According to PBEsol+SOC, PaAsTe [P4/nmm, tetragonal] has a density of states within about 0.2 eV of the Fermi energy of 1.677 states/eV per atom.
At the DFT-PBEsol level, TaCoAg [Cmcm] shows a mean atomic volume of 14.9 Å3/atom.
According to HSEsol, ilmenite-type ZnTiO3 [R-3, rhombohedral] (+1% biaxial strain in the (0001) plane) has a theoretical bandgap of 4.74 eV. In the lab, unstrained ZnTiO3 (R-3) shows a band gap of 3.1 eV.
At the SOGGA level, Ti2Br5F [Amm2] (remark: doubtful: the gap is so narrow that the bands may be crossed or inverted) shows a theoretical direct gap Eg,dir of 0.126 eV.
At the DFT (LDA) level, Tl2WBr6 [Fm-3m, cubic] (-2% biaxial strain in the (111) plane) shows a density of states within about 0.2 eV of the Fermi energy of 1.028 states/eV per atom.
According to MACE-MPA-0 (machine-learned potential), Ag2In2STe3 [C2, monoclinic] has a Hill-averaged shear modulus GH of 12.07 GPa, a Hill-averaged Young's modulus of 32.77 GPa, a Voigt-Reuss-Hill Poisson ratio ν_VRH of 0.358, a longitudinal wave velocity of the polycrystalline aggregate of 3.144 km s⁻¹, a transverse elastic wave velocity in the polycrystal of 1.480 km s⁻¹ and an elastic Debye temperature θD of 155.6 K.
At the HSE06+D3(BJ) level, C6H12N2S4 [P-1, triclinic] shows a mean atomic volume of 10.6 Å3/atom.
According to PET-OMat-S (machine-learned potential), Ta5Cr3 [P4/mmm] has a mean atomic volume of 15.7 Å3/atom.